Computed values

At the DFT (PBE) level, ThSb (space group Fm-3m) shows a mass density of 9.09 g/cm3, a formation energy with respect to competing phases of -25 meV atom⁻¹, a cohesive energy Ec of 5.40 eV per atom and a DOS(EF) of 0.81 per eV per atom.